First-principles data

- Y3NiAl3Ge2 (P31m), Ga substituting for Ge, 1 in 6: AM05 (remark: doubtful: it includes the strain energy of another functional's geometry) substitution energy 0.36 eV